First-principles data

Q: What does r²SCAN+rVV10 give for Ba2CaSb2 (space group Pnma)?
A: The magnetic moment is 0.00 μB per atom.